Calculated properties

DFT-r2SCAN predicts that InMgRh2 (R-3m, no. 166) has a crystallographic density Dx of 9.196 g/cc, a mean NN distance of 2.725 angstrom, a unit-cell parameter a of 4.449 angstrom, a unit-cell parameter c of 10.90 angstrom and an avg. NN distance at the Mg site (8 neighbors) of 2.725 angstrom.
WC predicts that B4CaMo (P6/mmm, no. 191) has an atomic volume of 9.9 Å^3/atom.
DFT-HSE06 gives RbScIn2I6 (R3) (on the lattice of RbYIn2I6) a calculated bandgap of 2.82 eV.
WC gives AuInN2Zr4 (P-6m2, no. 187) a calculated bandgap of 0.00 eV.
DFT-HSE06 predicts that AlIn3N3P (P3m1, no. 156) (remark: without LO-TO splitting) has a highest-frequency Γ mode without LO–TO splitting of 717 cm⁻¹.
DFT-r2SCAN predicts that Ga2InSb3 (Cmc2_1, no. 36) has a ΔHf of -0.21 eV/atom.
DFT-PBEsol gives LaNiSiZn (R3m, no. 160) (remark: without LO-TO splitting) a highest-frequency Γ mode without LO–TO splitting of 345 cm⁻¹.
DFT-PBEsol gives AsTe3Y4 (Cmmm, no. 65) a Debye temperature derived from elastic moduli of 265.2 K.